At the PBEsol on r2SCAN geometries level, an O vacancy (3.7 Å into the amorphous Al2O3 from the electrode's outer plane; nearest its centre are Al at 1.7 Å, Al at 1.8 Å and Al at 1.9 Å) in a stack of amorphous Al₂O₃ capacitor with Mo(110) electrodes and 6.2 excess O atoms per nm² (remark: atoms' shifts narrowly missed their lab check; one small model of the interface; the stack has a lower, rebuilt form) shows an initial-state Al 2p binding-energy shift caused by the defect (one atom 1.7 Å from the defect's centre) of -0.08 eV, an initial-state Al 2p binding-energy shift caused by the defect (one atom 1.8 Å from the defect's centre) of 0.01 eV, an initial-state Al 2p binding-energy shift caused by the defect (one atom 1.9 Å from the defect's centre) of 0.11 eV, an initial-state Al 2p binding-energy shift caused by the defect (one atom 2.5 Å from the defect's centre) of -0.01 eV, an initial-state O 1s binding-energy shift caused by the defect (one atom 2.5 Å from the defect's centre, the lower in value of 2 sorts there) of 0.14 eV and an initial-state O 1s binding-energy shift caused by the defect (one atom 2.5 Å from the defect's centre, the higher in value of 2 sorts there) of 0.29 eV.